First-principles data

Formula & Space group & Method & Remark & Result \\
\hline
LaRhAsO(102) surface & P4/nmm & r2SCAN & on (102), nearest to Rh & energy barrier for dissociating gaseous H₂ on the surface (r²SCAN) 0.14 eV; ΔE‡_diss(H₂*, r²SCAN) 0.17 eV; ETS for H₂ dissociation in r2SCAN 0.06 eV; adsorption energy ΔE_ads of H₂ dissociated into neighboring fragments, calculated with r2SCAN 0.03 eV \\
Cu₃Ge₂Ta₂O₁₂ & Pn3̄ & r2SCAN+U & - & bulk modulus 243 GPa \\
Mg₃C₄H₄I₆ & P3̄ & r2SCAN & - & volumetric mass density 3.70 g/cm^3; energy above the lowest-energy combination of other phases 33 meV per atom; energy of cohesion 3.78 eV/atom \\
CsSc₂Zr₂N₅ & P6₃/mmc & r2SCAN & - & net magnetization 0.00 μ_B/atom \\